Calculated properties

r²SCAN on HSE06 geometries run on monoclinic HfO2 (P2_1/c, #14), Nb at the Hf position adjacent to N at the O position, charge +1, spin 1/2, on the O site with 3 Hf at a mean 2.08 Å, about C1 symmetry, nucleus: Nb with 6 O at 1.92 to 2.20 Å and 1 N at 2.01 Å, part of the defect, 2.01 Å from the atom with the most spin (remark: not checked against measurements; this charge is never the stable one; the sign means little, as η is near 1) finished: ⁹³Nb quadrupolar coupling constant (CQ) = 51.1 MHz
PBEsol on HSE06 geometries run on monoclinic ZrO2 (P21/c), Nb on Zr's site next to interstitial H, charge -1, spin 1/2, about C1 symmetry, nucleus: Nb with 1 H at 1.77 Å and 7 O at 2.08 to 2.34 Å, part of the defect and with the most spin (remark: not checked against measurements) finished: ⁹³Nb quadrupolar coupling constant (CQ) = -37.6 MHz
PBEsol on HSE06 geometries run on alpha-Al2O3 (R-3c), Nb on Al's site, charge -1, spin 3/2, about C3 symmetry, nucleus: Nb with 6 O at 2.11 to 2.16 Å, part of the defect and with the most spin (remark: not checked against measurements) finished: ⁹³Nb quadrupolar coupling constant (CQ) = -12.6 MHz